DFT results

| crystal | symmetry | theory | room-temperature resistivity [μΩ cm] |
|---|---|---|---|
| Au4CuGa | Cmmm | r2SCAN | 14 |